Within r2SCAN+rVV10, averaged at 300 K, β-BaCu$_2$S$_2$ is found to have an average hole effective mass of 1.41 mₑ.
Within a calculation of effective masses (r2SCAN on HSE06+D3's structure, without spin-orbit coupling), AlBr$_3$ (aluminum tribromide) in No. 148 is found to have an average hole effective mass of 2.69 mₑ, a conduction-band density of states effective mass of 1.12 mₑ, an effective electron mass m$_n$* in the direction of lowest mass of 1.07 mₑ, an effective electron mass m$_n$* in the direction of largest mass of 1.28 mₑ, a splitting between the lowest and next conduction bands at the conduction band minimum of 1.18 eV and a hole density-of-states effective mass of 8.17 mₑ.
Within r2SCAN, averaged at 300 K, Na2AgSbS3 in Cm is found to have an average hole effective mass of 0.88 mₑ.
Within r2SCAN, averaged at 300 K, MgAl$_2$Te$_2$S$_2$ in No. 164 is found to have an average hole effective mass of 1.36 mₑ.
thallium zinc sulfide (Tl$_2$ZnS$_4$) in No. 11 was studied in r2SCAN+rVV10, averaged at 300 K, where its average hole effective mass equals 1.35 mₑ.
Within r2SCAN+rVV10, averaged at 300 K, barium strontium yttrium hydride (BaSrYH$_7$) in No. 8 is found to have an average hole effective mass of 0.34 mₑ.
Within r2SCAN, averaged at 300 K, LiSi2P3 in Cc is found to have an average hole effective mass of 0.72 mₑ.
Within r2SCAN, averaged at 300 K, monoclinic ZnCdCaP2 in P2_1/m, #11 is found to have an average hole effective mass of 0.41 mₑ.
Within r2SCAN+rVV10, averaged at 300 K, Zn$_2$P$_2$Se$_6$ (zinc phosphorus triselenide) in No. 162 is found to have an average hole effective mass of 0.56 mₑ.
Within r2SCAN+rVV10, averaged at 300 K, KCdAs in P4/nmm is found to have an average hole effective mass of 0.50 mₑ.
ScTeI in No. 59 was studied in r2SCAN, averaged at 300 K, where its average hole effective mass equals 0.40 mₑ.
Ba$_3$N$_2$H$_4$ in No. 166 was studied in r2SCAN+rVV10, averaged at 300 K, where its average hole effective mass equals 1.94 mₑ.
YP$_8$I$_3$ in No. 2 was studied in r2SCAN+rVV10, averaged at 300 K, where its average hole effective mass equals 0.22 mₑ.
Within r2SCAN, averaged at 300 K, SrBON in P21/c is found to have an average hole effective mass of 8.06 mₑ.
Within r2SCAN+rVV10, averaged at 300 K, 3R-gallium(II) selenide is found to have an average hole effective mass of 0.37 mₑ. Measurements on GaSe (phase not stated) find a hole mass of 0.5 m_e (density-of-states, approximate value, p-type, Hall constant).
LiGaSe$_2$ (LGSe) in No. 140 was studied in a calculation of effective masses (r2SCAN on HSE06+D3's structure, without spin-orbit coupling), where its average hole effective mass equals 0.58 mₑ, its conduction-band density of states effective mass equals 0.35 mₑ, its effective electron mass m$_n$* in the direction of lowest mass equals 0.27 mₑ, its effective electron mass m$_n$* in the direction of largest mass equals 0.40 mₑ, its splitting between the lowest and next conduction bands at the conduction band minimum equals 2.07 eV and its hole density-of-states effective mass equals 1.72 mₑ.
BaSnV2O8 in C2/m was studied in r2SCAN, averaged at 300 K, where its average hole effective mass equals 2.71 mₑ.
Within r2SCAN+D4, averaged at 300 K, BiSbI$_4$Cl$_2$ in No. 12 is found to have an average hole effective mass of 0.93 mₑ.
lithium calcium silver phosphide (LiCa$_3$Ag$_2$P$_3$) in No. 38 was studied in r2SCAN, averaged at 300 K, where its average hole effective mass equals 0.27 mₑ.
Within a calculation of effective masses (r2SCAN on HSE06's structure, without spin-orbit coupling), tetragonal Sr$_2$MgTeO$_6$ is found to have an average hole effective mass of 1.93 mₑ, a conduction-band density of states effective mass of 0.44 mₑ, an effective electron mass m$_n$* in the direction of lowest mass of 0.42 mₑ, an effective electron mass m$_n$* in the direction of largest mass of 0.47 mₑ, a splitting between the lowest and next conduction bands at the conduction band minimum of 2.52 eV and a hole density-of-states effective mass of 7.32 mₑ.
Tl$_2$In$_2$SeS$_3$ in No. 164 was studied in r2SCAN+rVV10, averaged at 300 K, where its average hole effective mass equals 0.40 mₑ.
SrGa$_2$O$_4$ (strontium gallate) in No. 166 was studied in a calculation of effective masses (r2SCAN on HSE06's structure, without spin-orbit coupling), where its average hole effective mass equals 2.62 mₑ, its conduction-band density of states effective mass equals 0.39 mₑ, its effective electron mass m$_n$* in the direction of lowest mass equals 0.39 mₑ, its effective electron mass m$_n$* in the direction of largest mass equals 0.43 mₑ, its splitting between the lowest and next conduction bands at the conduction band minimum equals 2.78 eV and its hole density-of-states effective mass equals 9.20 mₑ.
Within a calculation of effective masses (r2SCAN on HSE06's structure, without spin-orbit coupling), InGeTe3 in R-3 is found to have an average hole effective mass of 0.778 mₑ, a conduction-band density of states effective mass of 0.15 mₑ, an effective electron mass m$_n$* in the direction of lowest mass of 0.11 mₑ, an effective electron mass m$_n$* in the direction of largest mass of 0.325 mₑ, a splitting between the lowest and next conduction bands at the conduction band minimum of 0.51 eV and a hole density-of-states effective mass of 4.082 mₑ.
cubic caesium antimonide was studied in r2SCAN+rVV10, averaged at 300 K, where its average hole effective mass equals 0.96 mₑ.
Within r2SCAN+rVV10, averaged at 300 K, HgAsO$_3$ in No. 193 is found to have an average hole effective mass of 0.80 mₑ.
RhTeCl in C2/m was studied in r2SCAN, averaged at 300 K, where its average hole effective mass equals 1.34 mₑ.
Within r2SCAN, averaged at 300 K, Li2BaSnS4 in I-42m is found to have an average hole effective mass of 1.09 mₑ.
quartz (silicon dioxide) in No. 154 was studied in r2SCAN, averaged at 300 K, where its average hole effective mass equals 4.84 mₑ.
Within r2SCAN, averaged at 300 K, Tl$_3$BS$_3$ in No. 11 is found to have an average hole effective mass of 0.65 mₑ.
demicheleite-(Cl) (bismuth sulfide chloride) in No. 62 was studied in r2SCAN, averaged at 300 K, where its average hole effective mass equals 0.92 mₑ.
antimonselite (antimony triselenide) was studied in r2SCAN+rVV10, averaged at 300 K, where its average hole effective mass equals 0.91 mₑ.
Within a calculation of effective masses (r2SCAN on HSE06's structure, without spin-orbit coupling), CdSbAsO$_6$ in No. 149 is found to have an average hole effective mass of 4.74 mₑ, a conduction-band density of states effective mass of 0.28 mₑ, an effective electron mass m$_n$* in the direction of lowest mass of 0.26 mₑ, an effective electron mass m$_n$* in the direction of largest mass of 0.32 mₑ, a splitting between the lowest and next conduction bands at the conduction band minimum of 3.76 eV and a hole density-of-states effective mass of 8.67 mₑ.